sinoite (disilicon dinitride oxide), arsenic-for-nitrogen substitution by DD-RSH-CAM -> As displacement from the ideal lattice site, charge state +4 1.75 angstrom